Computed values

PBEsol run on Cl substituting for Si at the coincidence interface of tetragonal WSi2(110) with Si-terminated 3C-SiC(111), one solute atom per 0.71 nm², matched at 4:9 surface cells, rotated by 0.2°, SiC strained by -1.7% and -2.5% (remark: the same calculation in r2SCAN missed its lab check; an idealized interface, with no sites tried inside the SiC) finished: change in Griffith work of interfacial separation per solute atom (Rice-Wang, negative if embrittling), solute on the WSi₂ fracture surface = -1.54 eV
PBEsol ΔSCF on r2SCAN geometries run on a-HfO₂/a-SiO₂ between TiN(001) electrodes with 1.7 extra O atoms per nm², mean line of the regular O atoms 3 to 5.5 Å from the metal in the amorphous SiO2 in a stack (remark: one small model of the interface; the shift's zero is unsure by a few tenths of an eV; includes this model's interface dipole) finished: O 1s peak shift toward higher binding energy from the average position in a-HfO₂ at 3 to 5.5 Å from the metal surface = 1.25 eV